Computed values

With r2SCAN+rVV10, we obtain for ordered Cd<sub>0.8</sub>Zn<sub>0.2</sub>Te [R3m] a crystal density of 5.75 g cm⁻³, a formation energy ΔE<sub>cp</sub> relative to the most competing phases of 14 meV atom⁻¹ and a cohesive energy E<sub>c</sub> of 2.46 eV/atom. With r2SCAN+U, we obtain for yavapaiite-type BaGe(PO4)2 [C2/m] a crystal density of 4.24 g cm⁻³ and a formation energy ΔE<sub>cp</sub> relative to the most competing phases of -39 meV atom⁻¹.